First-principles data

α-SnS (Pnma) | r²SCAN+rVV10 | mean electron effective mass: 0.27 m_e; vs lab value: electron mass 0.45 m_e (density-of-states, approximate)
In2GaAlO6 (P-6m2), keeping the Sc2GaAlO6 lattice | PBEsol | mean electron effective mass: 0.25 m_e
Pb2ZrTiO6 (P4/mmm) | PBEsol (remark: doubtful) | mean electron effective mass: 0.74 m_e
InGaAl3Sb5 (Imm2) | PBEsol | mean electron effective mass: 0.05 m_e
Hf2ZrTiO8 (P2/m), ε_[001] = +0.5%, uniaxial | PBEsol (remark: doubtful) | mean electron effective mass: 1.49 m_e
CaCd2ZnO4 (P3m1) | PBEsol | mean electron effective mass: 0.19 m_e
beta-InGaO3, under biaxial strain of +3% in the (010) plane | PBEsol | mean electron effective mass: 0.19 m_e
Ta3VS10 (Amm2) | AM05 (remark: doubtful) | mean electron effective mass: 1.60 m_e
MgSn5O6 (P4mm), under biaxial strain of -1.5% in the (001) plane | r²SCAN+rVV10 (remark: doubtful: the gap is so narrow that the bands may be inverted) | mean electron effective mass: 0.37 m_e
GaAl3O6 (Cm), under biaxial strain of +2% in the (100) plane | PBE | mean electron effective mass: 0.34 m_e
TlAsF6 (R-3) | r2SCAN (remark: doubtful) | mean electron effective mass: 0.88 m_e
tetragonal perovskite PbTiO3, ε_[110] = -1.5%, uniaxial | PBE (remark: doubtful) | mean electron effective mass: 1.04 m_e
HfWO5 (Pmm2), under biaxial strain of +2% in the (001) plane | r2SCAN | mean electron effective mass: 0.76 m_e
Pb3GeSe4 (Cm), at 3 gigapascals | rev-vdW-DF2 | mean electron effective mass: 0.17 m_e
α-Si3N4, under biaxial strain of +1.6% in the (10-10) plane | RPBE | mean electron effective mass: 0.75 m_e; vs lab value: Si3N4 (amorphous): electron mass 0.5 m_e (film, approximate value)
TiPtS4 (C2/m), keeping the ZrPtS4 lattice | r2SCAN | mean electron effective mass: 0.53 m_e
Pb4S2SeTe (Pm) | rev-vdW-DF2 (remark: doubtful) | mean electron effective mass: 0.26 m_e
SrTiGeO5 (P21/c), +2.4% biaxial strain in the (001) plane | PBEsol | mean electron effective mass: 1.06 m_e
CaSn2ZnO4 (P4mm) | LDA | mean electron effective mass: 0.61 m_e
ZrPtS2Se2, free-standing 2D crystal | GFN1-xTB (tight binding) (remark: doubtful: this method may have relaxed the cell to another structure than the given one) | mean electron effective mass: 0.72 m_e
PbAl2HfO6 (P4/mmm) | PBE | mean electron effective mass: 0.51 m_e
Sr2HfTiO6 (Amm2), -3% biaxial strain in the (001) plane, other dimensions held | PBE (remark: doubtful) | mean electron effective mass: 1.96 m_e
MgGeO3 (P4mm) | PBE+D3(BJ) | mean electron effective mass: 0.24 m_e
Y3Sc2InN6 (Pm), strained +3.6% in shear between [100] and [010] | PBEsol | mean electron effective mass: 0.24 m_e